Q: What does PBEsol (partly with r²SCAN force constants) + T-matrix and Boltzmann transport give for an Er-on-Si substitution in 4H-silicon carbide in P6$_3$mc (4H polytype, quasi-cubic (k) Si site, charge +1, 2 unpaired electrons, no free-carrier scattering, 1e20 defects/cm³) (remark: the same calculation in r2SCAN missed its lab check on dopants that give free carriers; the defect's scattering is probably a little low; leaves out scattering by the defect's spin or reorientation; rough, as its electronic state depends on the k-points; sensitive to a small gap between the defect's levels)?
A: The lattice thermal conductivity perpendicular to the c axis at 300 K is 120 W m-1 K-1 and the κ$_{ph}$(300 K) along c is 109 W m-1 K-1.